Relaxed structures from a DFT study of Ru(EtCp)2 adsorbed on bare Ir(111)

They can include metastable forms and reference structures, such as a clean host or a free molecule. Learned potentials proposed many of the starting structures, and made any amorphous part.

A slab (C14H18Ir64Ru), relaxed in r2SCAN+rVV10 with the first 32 atoms held:
97
Lattice="10.8437 0 0 -5.4218 9.3909 0 0 0 31" pbc="T T F"
Ir 0 1.565 5
Ir 2.711 1.565 5
Ir 5.422 1.565 5
Ir 8.133 1.565 5
Ir -1.355 3.913 5
Ir 1.355 3.913 5
Ir 4.066 3.913 5
Ir 6.777 3.913 5
Ir -2.711 6.261 5
Ir 0 6.261 5
Ir 2.711 6.261 5
Ir 5.422 6.261 5
Ir -4.066 8.608 5
Ir -1.355 8.608 5
Ir 1.355 8.608 5
Ir 4.066 8.608 5
Ir 1.355 0.783 7.213
Ir 4.066 0.783 7.213
Ir 6.777 0.783 7.213
Ir 9.488 0.783 7.213
Ir 0 3.13 7.213
Ir 2.711 3.13 7.213
Ir 5.422 3.13 7.213
Ir 8.133 3.13 7.213
Ir -1.355 5.478 7.213
Ir 1.355 5.478 7.213
Ir 4.066 5.478 7.213
Ir 6.777 5.478 7.213
Ir -2.711 7.826 7.213
Ir 0 7.826 7.213
Ir 2.711 7.826 7.213
Ir 5.422 7.826 7.213
Ir -1.351 2.345 9.393
Ir 1.362 2.346 9.393
Ir 4.072 2.347 9.387
Ir 6.785 2.344 9.395
Ir -2.706 4.692 9.39
Ir 0.007 4.693 9.391
Ir 2.717 4.691 9.388
Ir 5.426 4.691 9.387
Ir -4.062 7.041 9.395
Ir -1.351 7.04 9.393
Ir 1.361 7.039 9.39
Ir 4.071 7.04 9.397
Ir -5.419 9.388 9.404
Ir -2.705 9.388 9.394
Ir 0.005 9.389 9.389
Ir 2.717 9.388 9.394
Ir 0.008 1.572 11.564
Ir 2.721 1.568 11.562
Ir 5.424 1.562 11.564
Ir 8.136 1.568 11.569
Ir -1.349 3.918 11.56
Ir 1.361 3.912 11.566
Ir 4.072 3.91 11.565
Ir 6.781 3.913 11.565
Ir 5.427 6.248 11.562
Ir -2.703 6.252 11.566
Ir 0.006 6.256 11.567
Ir 2.712 6.254 11.564
Ir -4.052 8.601 11.57
Ir -1.344 8.606 11.565
Ir 1.349 8.598 11.556
Ir 4.069 8.599 11.575
H -4.048 8.633 13.657
H 7.218 0.056 14.389
C 8.262 0.317 14.485
H 2.278 1.371 14.544
H 3.873 7.71 14.461
C 3.943 8.788 14.49
C 8.796 1.643 14.583
H 8.225 2.559 14.592
C 10.581 0.149 14.662
C -0.622 1.539 14.683
C -4.32 8.957 14.708
H 0.061 2.369 14.779
C 2.192 0.496 15.197
H -2.262 9.383 15.192
H -4.336 8.011 15.258
H 2.099 7.101 16.111
H 1.979 0.845 16.211
Ru 9.299 0.496 16.383
H 1.979 5.586 17.014
C 2.059 6.67 17.113
H 4.186 6.599 17.469
H 1.145 7.025 17.593
H 6.888 0.017 17.944
C 3.296 7.048 17.919
C 3.523 8.523 18.043
C 7.951 0.163 18.058
C 8.604 1.423 18.229
H 5.749 8.656 18.246
C 4.795 9.163 18.213
C 10.008 1.18 18.328
H 8.122 2.387 18.274
H -0.071 1.93 18.463
H 3.217 6.622 18.927
